At the DFT-r2SCAN level, CaCrO₃ (space group Pnma) shows a net magnetic moment μ of 0.0 μB/atom.
At the r²SCAN+U level, CrO₇V₂ (space group C2) shows a formation energy per atom of -2.2 eV per atom.
At the r²SCAN+rVV10 level, vanadium dichloride (space group Pmma) shows a ρ_calc of 3.20 g/cm³, a signed distance to the hull of all other phases (positive above) of 43 meV atom⁻¹ and a cohesive energy of 4.25 eV per atom. When VCl2 (P-3m1) is measured, the density is 3.09 g/cm³ (293 K) and the cohesive energy is 3.98 eV per atom (heats of formation).
At the DFT-r2SCAN level, AlMoO4 (space group C2/m) shows a volume of 10 Å³/atom.